DFT results

With HSE06 ΔSCF on r2SCAN+rVV10 geometries, we obtain for a Si atom (bonded to 3 H and Si, and to O of the surface) of intact adsorbed Si2H6 on clean (-111) face of HfO2 in the monoclinic phase (adsorbed at a surface density of 0.76 × 10¹⁴ per cm²) (remark: its lab check passed, but had no case like this; at best metastable, as a reacted form is lower) a Si 2p3/2 BE (vs. E_vac of the adsorbate-free surface, one-point calibration to experiment) of 105.91 eV.
With DFT-HSE06, we obtain for substitutional Co on the Y site (Co_Y) in cubic yttrium(III) oxide (charge -2, spin 1, on the Y site with 6 O at a mean 2.28 Å, about C1 symmetry, nucleus: Y with 6 O at 2.23 to 2.36 Å, 3.27 Å from the atom with the most spin) a Voronoi spin population of the atom of -0.033 electrons, a local s-channel spin population (PAW-sphere projection) of -0.001 electrons, an integrated p spin density inside the atomic PAW sphere of -0.007 electrons, a d-orbital spin population in the atom's PAW sphere of -0.016 electrons and a f-orbital spin population in the atom's PAW sphere of -0.002 electrons.
Calculations on the reaction Ni(TMEDA)* + 2 F* → Ni vacancy + NiF2(TMEDA)(g) (TMEDA = tetramethylethylenediamine) at a top Ni atom (originally bonded to 5 F) on NiF2(110) (1.20 nm² cell) with ωB97M-V//r2SCAN+rVV10 (remark: not checked against measurements; another spin state is close in energy) yield an E_des of the etch product of 6.40 eV.
Calculations on the reaction Ir(cod)(Cp)* + H* → Ir(cod)* + CpH* on Ir(211) precovered with 5.5 H per nm² (1.82 nm² cell, cod: 1,5-cyclooctadiene) with harmonic transition-state theory on rev-vdW-DF2 (remark: this method missed its lab check on clean surfaces' barriers; an adsorbate's ring lies on the surface, and has nearly left its metal; the barrier may be far too high, as the path may not begin at the reactant's lowest pose; the path may rise further; the barrier may be too low, as DFT didn't follow the whole path; only an estimate, as no saddle converged; may be too fast, as any rise to the separated fragments isn't counted) yield a log10 of the forward reaction rate per site in s⁻¹ at unit coverages and 200 °C of -3.6, a log10 of the forward reaction rate per site in s⁻¹ at unit coverages and 300 °C of -0.5 and a log10 of the forward reaction rate per site in s⁻¹ at unit coverages and 400 °C of 1.6.
Calculations on a Zn atom (bonded to 4 O; 2.41 Å from the defect) at an O vacancy holding two H (charge 0; as two H on metals; the missing O was bonded to 2 Ga and 2 Zn; nearest metals Zn at 1.7 Å, Ga at 2.0 Å, Ga at 2.2 Å, Zn at 2.4 Å and Zn at 3.5 Å) in amorphous Ga-Zn-O with Ga:Zn = 2:1 with HSE06 on r2SCAN geometries (remark: such values missed their lab check; a learned potential made the glass; the sign means little, as η is near 1) yield a ⁶⁷Zn quadrupolar coupling constant C_Q of -23.8 MHz.
Calculations on the aqueous wet-etch step in which water, with help from H3PO4, breaks the Si-O bond of the low-k OSG model Si(CH3)3-OH (explicit solvation by 3 further H2O, 1 mol dm⁻³ etchant, by an associative mechanism) with ωB97M-V/SMD//B3LYP-D4 (remark: this method missed its lab check; the change with temperature is unreliable) yield a Δ‡G at 80 °C (greatest increase from the reactants or any preceding local minimum) of 87.1 kJ/mol, a log₁₀(k_TST/s⁻¹) per bond (80 °C, [etchant] = 1 M) of 0.0, a Δ‡G at 160 °C (greatest increase from the reactants or any preceding local minimum) of 102.4 kJ/mol and a log₁₀(k_TST/s⁻¹) per bond (160 °C, [etchant] = 1 M) of 0.6.
With PBEsol ΔSCF on r2SCAN+rVV10 geometries, we obtain for an F atom (in F5W; bonded to W; F-W 1.89 Å; one of 4 alike) of the adsorbed product of the step WF6 → WF5* + F* on adsorbate-free Pd(111) (adsorbed at a surface density of 0.95 × 10¹⁴ per cm²) (remark: not checked against measurements; the product may have lower forms) a BE(F 1s) + Φ(adsorbate-free surface) − BE(F 1s, F bonded to W in WF6 gas) of -4.26 eV.
With RPBE, we obtain for a near-interface O vacancy in a-SiO2/β-Ga2O3(-201) (6.1 Å into the β-Ga2O3 from interface 1, total charge 0, reaction: the O vacancy + H2 → 2 H on its cations) (remark: one path at one site in one model; the H2 is bound to the site; not checked against measurements) a reverse barrier of 1.17 eV.
Calculations on an O atom (bonded to 3 Ga; 3.66 Å from the defect) at interstitial H (charge -1; as H on metal; nearest metals Ga at 1.6 Å, Ga at 2.3 Å, Ga at 3.0 Å, Ga at 3.1 Å and Ga at 3.2 Å) in a-Ga2O3 with LAK on r2SCAN geometries (remark: such values missed their lab check; a learned potential made the glass; usually not the lowest form at this charge) yield a ¹⁷O C_Q of 4.61 MHz.
With DFT-r2SCAN, we obtain for Cl diffusing interstitially in titanium monoaluminide (space group P4/mmm, #123) (highest saddle on the three-dimensional diffusion path, nearest neighbours of Cl: 3 Al, 3 Ti, host Al and Ti displaced from lattice positions) (remark: run without spin, though r2SCAN would give the crystal moments) a Cl Bader charge of -1.38 e and a Bader atomic volume of chlorine of 17.8 Å³.
Calculations on the reaction NH2(surface) + HBr(g) → Br(surface) + NH3(g) on partially Br-exchanged AlN(10-10) (6.5 NH2 per nm² replaced by Br), originally with one NH2 on each top Al and one H on each top N (A = 0.93 nm² per surface cell) with rev-vdW-DF2//r2SCAN+rVV10 (remark: not checked against measurements) yield a ΔE_r averaged over coverage from 0 to this value of -0.57 eV and a mean energy of reaction for raising the coverage from 4.3 per nm² to this value of -0.10 eV.
With harmonic transition-state theory on r2SCAN+rVV10//rev-vdW-DF2, we obtain for the reaction SiI2CH3* → SiICH3* + I* on Mo/Si-terminated tetragonal MoSi2(110) (remark: the same calculation in rev-vdW-DF2 missed its lab check on barriers; further bonds break past the saddle) a log10 of the forward rate constant in s⁻¹ at 200 °C of 11.1, a log10 of the forward rate constant in s⁻¹ at 300 °C of 11.4, a log10 of the forward rate constant in s⁻¹ at 400 °C of 11.6 and a log10 of the reverse rate coefficient in s⁻¹ per surface site at 300 °C, for unit coverages of the reacting species of 12.6.
Calculations on Zn* on Rh(111) with 15.9 pre-adsorbed Zn* per nm² (lateral cell area: 1.57 nm²) with rev-vdW-DF2 (remark: this method missed its lab check on clean surfaces) yield an adsorption energy E_ads (negative = bound) of -0.43 eV.
With ωB97M-V/SMD//B3LYP-D4, we obtain for the aqueous cleavage of the Si-O bond of Si(OSiH3)3-OH (a cluster model of SiO2) by water (helped by ethylenediamine) (3 further explicit waters, etchant at 1 mol/L, associative path) (remark: this method missed its lab check) a Gibbs free energy of TS4 (Si–O cleavage and H transfer) relative to the separated reactants at 25 °C of 45.7 kJ/mol and a Gibbs energy ΔG of the post-reactive complex relative to the reactants at infinite separation (25 °C) of 3.9 kJ/mol.
Calculations on a F–S defect pair (F_O–S_O) in low quartz (silicon dioxide) (charge 0, spin 1/2, about C1 symmetry, nucleus: F with 1 Si at 1.58 Å, part of the defect, 2.88 Å from the atom with the most spin) with PBEsol on HSE06 geometries (remark: this charge is never the stable one; in a test radical the isotropic part was over 25% off the all-electron value) yield an a_iso(¹⁹F) of 0.65 MHz and an anisotropic ¹⁹F hyperfine constant b (A∥ = a + 2b) of 1.18 MHz.
Calculations on V_Ga near the SiO2/Al0.25Ga0.75N interface on the polar faces of Al0.25Ga0.75N (5.8 Å from interface 1 toward the Al0.25Ga0.75N bulk, metal-polar (0001) Al0.25Ga0.75N/SiO2 boundary, bonds to 4 N) with DFT-HSE06 (remark: one site in one model; a broken-symmetry spin state) yield a net spin magnetic moment in charge state +1 of 0.00 μ_B, a closest N–N distance across the vacancy at charge +1 of 3.53 Å and a largest Hirshfeld atomic magnetic moment, on N, in charge state +1 of -0.76 μ_B.
Calculations on substitutional Ru on the Ni site (Ru_Ni) in Ni2Al3 (space group P-3m1, #164) (chemical-potential range limited by precipitation of the pure elements or by vacancies forming spontaneously, without other compounds as competing phases) with optB86b-vdW on r2SCAN geometries (remark: not checked against measurements) yield a dissolution energy of Ru from bulk Ru (Ni-rich) of 0.57 eV and a dissolution energy of Ru from bulk Ru (Al-rich) of -0.97 eV.
Calculations on one Cu adatom at the triangular-microfaceted B step of the Zr(0001) surface with transition-state theory on PBEsol (remark: the same calculation in r2SCAN+rVV10 missed its lab check on barriers; only a scale, as the barrier is under 3 kT) yield a terrace hopping rate per path at 25 °C of 3.8e+11 s⁻¹, a terrace hopping rate per path at 100 °C of 5.2e+11 s⁻¹, a terrace hopping rate per path at 250 °C of 7.4e+11 s⁻¹ and a terrace hopping rate per path at 400 °C of 9e+11 s⁻¹.
Calculations on rs-ZnS with 50 cation% Mg (fully relaxed Zn24Mg24S48 supercell, one special quasi-random structure) with r2SCAN+rVV10 yield an average volume per cation of 33.54 Å³.
Calculations on Ta-site-substituted KTaO3 in the perovskite structure (1 Nb per 8 f.u.) (R3m structure at its equilibrium lattice parameters) with DD-PBE0 on r2SCAN+rVV10 geometries (remark: not checked against measurements) yield a calculated energy band gap of 3.63 eV.
With DFT-r2SCAN, we obtain for an O atom (bonded to 2 In and 1 Ga; 2.74 Å from the defect) at an O vacancy with one H 4.4 Å away (charge +1; as H on metal; the missing O was bonded to 1 In and 2 Ga; the metals nearest to the vacant site are Ga at 2.1 Å, Ga at 2.5 Å, In at 2.7 Å, In at 3.1 Å and Ga at 3.2 Å) in amorphous In-Ga-O with In:Ga = 2:1 (remark: such values missed their lab check; a learned potential made the glass) a ¹⁷O C_Q of 5.73 MHz and an asymmetry parameter η of the electric field gradient tensor of 0.13.
With DFT-r2SCAN, we obtain for substitutional Au on the Hf site (Au_Hf) in ordered Hf0.5Zr0.5O2 (space group Pc, #7) (net magnetization 1 μB (q = -4), 0 μB (q = -5), metastable geometry for q = -4) (remark: one charge is never the lowest (negative U); it has rearranged away from the named sites; an unsure charge correction; the host also self-traps holes; such values missed their lab check) a full width at half maximum of the emission band at 0 K for hole capture at charge -5 of 0.44 eV.
With RPBE, we obtain for Fe_3 on the Ru(0001) surface with θ_H = 1 ML in fcc hollows (putative global minimum, including any reaction with the surface) (remark: the same calculation in r2SCAN+rVV10 missed its lab check; it reacts with the surface, and a lower structure may well be missing) a binding energy per atom relative to isolated adatoms (positive = bound) of 0.84 eV, an E/atom above the bulk metal of 0.78 eV and a per-atom atomization energy of the supported cluster, to free atoms and the bare surface of 3.49 eV.
Calculations on an ordered monolayer of the carboxylic acid C13H23F3O2 (R-COOH → RCOO* + H*, R = 12,12,12-trifluorododecyl, H* on a surface anion) on bare rutile SnO2(110) (4.66 molecules/nm², 2 per cell) with rev-vdW-DF2 (remark: sensitive to the slab's thickness; not every molecule is bonded to the surface; protons moved, so the layer isn't quite the equation's product) yield a count of tail torsion angles in the gauche state of 0 per cell, a number of adsorbate–surface bonds averaged over the molecules of 1 per molecule and a mean molecule–substrate oxygen–tin bond distance of 2.17 Å.
Calculations on a shorted capacitor of tetragonal (P4mm) PbTiO3 (001) between VN(001) electrodes (16 cation planes thick, ending in TiO2 below and PbO above, rock-salt VN strained to fit the film, abrupt single-domain model, polarized away from the top interface) with LDA on r2SCAN+rVV10 geometries (remark: not checked against measurements; the electrode is strained by up to 5.3%; sensitive to the k-mesh; carriers spilled into the film in r2SCAN+rVV10, so barriers and fields reflect a pinned band edge, not the interface) yield an internal electric field along the film normal (positive along the polarization) of -0.3 MV/cm.
Calculations on the reaction AlH(CH3)2* → AlH(CH3)* + CH3* on Al-terminated RuAl(100) precovered with 2.5 Me-amd per nm² (1.61 nm² cell, Me-amd: N,N'-dimethylacetamidinate) with r2SCAN+rVV10//rev-vdW-DF2 (remark: this method puts whole depositions too far uphill) yield a reaction energy for separately adsorbed reactants and products of 0.19 eV.
Calculations on an O atom (bonded to 3 Ga; 3.45 Å from the defect) at an O vacancy holding one H (charge +1; as H on metal; the missing O was bonded to 3 Ga; nearest metals Ga at 1.9 Å, Ga at 2.0 Å, Ga at 2.3 Å, Ga at 3.4 Å and Ga at 3.4 Å) in amorphous Ga-Zn oxide (Ga:Zn = 5:1) with LAK on r2SCAN geometries (remark: such values missed their lab check; a learned potential made the glass) yield a ¹⁷O C_Q of 4.97 MHz.
With ωB97M-V/SMD//B3LYP-D4, we obtain for the third transition state in the aqueous cleavage of the Zr-O bond of Zr(OH)3-OZr(OH)3 (a cluster model of ZrO2) by HF (6 further explicit waters, etchant at 1 mol/L, a path on which the metal first binds the new group; at this point: 2 H transfers) a Wiberg bond order between the central Zr and the leaving O of 0.32, an IAO partial charge of the central Zr of 1.78 e and an IAO partial charge of the leaving oxygen atom of -0.76 e.
Calculations on the non-polar Pbcn phase of HfO2 with 12.5% of the cations replaced by Ti (on a (001) polar-phase template at 0% epitaxial strain, in its own energetically favored orientation, one Hf28Ti4O64 quasirandom configuration) with DFT (LDA) (remark: not checked against measurements) yield a relative energy (polar Pca2_1 film = 0) of 99.1 meV per formula unit.
Calculations on a vacancy of Mo beside O on Te's site in free-standing monolayer 2H-MoTe2 with DFT-HSE06 (remark: not checked against measurements) yield a formation energy when neutral (from O2 gas, bcc Mo and solid Te) of 2.49 eV.
With HSE06 ΔSCF, we obtain for a Si atom (bonded to 3 Si at 2.36 to 2.39 Å and 1 Ge at 2.48 Å; 3.7 Å from the defect's centre; 7.4 Å into the Si0.75Ge0.25 from the Si0.75Ge0.25/SiO2 interface at the channel's upper face) at a Si vacancy (charge -1; spin moment 1 μB; 7.3 Å into the Si0.75Ge0.25 from the Si0.75Ge0.25/SiO2 interface at the channel's upper face) in a stack of HfO2/SiO2/strained-Si0.75Ge0.25(001) stack (Si in-plane lattice parameter) (remark: atoms' shifts narrowly missed their lab check; one small model of the interface; the alloy is an ordered stand-in; the mean of any spin-split line; the frozen core made Si's shifts 12% too large in test molecules) a change in the same atom's Si 2p binding energy on introducing the defect of -0.40 eV.
With BEEF-vdW on rev-vdW-DF2 geometries, we obtain for an ordered monolayer of the thiol C12H23F3S (R-SH → RS* + ½ H2, R = 12,12,12-trifluorododecyl) on bare Ag(111) substrate (3.47 molecules/nm², 1 per cell) (remark: not checked against measurements) a substrate work function before coating of 4.68 eV.